{"formula": "MgB2ZrO6", "sg": "R-3", "xc": "MACE-MPA-0 (machine-learned potential)", "remark": "without LO-TO splitting", "highest zone-center phonon [cm-1]": 1179}
{"formula": "In5BN6", "sg": "Cm", "xc": "PET-MAD-S 1.6 (machine-learned potential)", "remark": "without LO-TO splitting", "highest zone-center phonon [cm-1]": 1029}
{"formula": "α-Zr", "sg": "P63/mmc", "xc": "r²SCAN", "remark": "without LO-TO splitting", "highest zone-center phonon [cm-1]": 144}
{"formula": "SrCaF4", "sg": "R-3m", "case": "-1.5% (0001) biaxial strain", "xc": "PET-OMAD-S (machine-learned potential)", "remark": "without LO-TO splitting", "highest zone-center phonon [cm-1]": 313}
{"formula": "MoTe2", "case": "two-dimensional (2D) nanosheet, uniaxial ε = +2.4% along the shortest lattice translation", "xc": "MACE-MPA-0 (machine-learned potential)", "remark": "without LO-TO splitting", "highest zone-center phonon [cm-1]": 266}
{"formula": "ZrTa6C7", "sg": "R-3m", "xc": "GGA-PBEsol", "remark": "without LO-TO splitting", "highest zone-center phonon [cm-1]": 689}
{"formula": "MnZnO2", "sg": "P3m1", "xc": "SevenNet-l3i5 (machine-learned potential)", "remark": "without LO-TO splitting", "highest zone-center phonon [cm-1]": 467}
{"formula": "CuAu-ordered Ga2PAs", "case": "same cell size and shape as Al2PAs", "xc": "GGA-PBE", "remark": "without LO-TO splitting", "highest zone-center phonon [cm-1]": 333}
{"formula": "PbFCl-type PbFBr", "case": "same cell size and shape as PbFCl", "xc": "GGA-PBE", "remark": "without LO-TO splitting", "highest zone-center phonon [cm-1]": 270}
{"formula": "ZrCoBi", "sg": "F-43m", "case": "uniaxial strain ε = -1.5% along [110]", "xc": "GGA-PBEsol", "remark": "without LO-TO splitting", "highest zone-center phonon [cm-1]": 230}
{"formula": "NiAs-type AuSn", "case": "-4.5% (11-20) biaxial strain", "xc": "GGA-PBEsol", "remark": "without LO-TO splitting", "highest zone-center phonon [cm-1]": 211}
{"formula": "Hf2SnGeO8", "sg": "Immm", "case": "at 5 GPa", "xc": "MACE-MPA-0 (machine-learned potential)", "remark": "without LO-TO splitting", "highest zone-center phonon [cm-1]": 781}